DFT results

r²SCAN on HSE06 geometries run on bixbyite In2O3 in Ia-3, As on O's site, charge +2, spin 1/2, about C1 symmetry, nucleus: In with 5 O at 2.08 to 2.22 Å and 1 As at 2.70 Å, 2.7 Å from the atom with the most spin (remark: this charge is never the stable one; the isotropic part lacks core polarization) finished: indium-115 isotropic HFC constant = 17.8 MHz, ¹¹⁵In anisotropic HF coupling A_aniso (A∥ = A_iso + 2A_aniso) = 12.7 MHz